Computed values

HSEsol run on TlRbCl2 (Pmma) finished: calculated E_g (direct) = 3.51 eV, calculated E_gap with SO coupling = 3.22 eV, volumetric mass density = 4.90 g cm⁻³, decomposition energy ΔE_d (compound minus competing phases) = 29 meV per atom
HSE06 hybrid DFT run on Lu3H2O3F (P42mc) finished: calculated E_g (direct) = 5.33 eV
r2SCAN+rVV10 run on strontium hydroxide (Sr(OH)2) (P63mc) finished: calculated E_g (direct) = 4.26 eV
r2SCAN meta-GGA run on Cu2Na3O4 (P21/c) finished: calculated E_g (direct) = 0.25 eV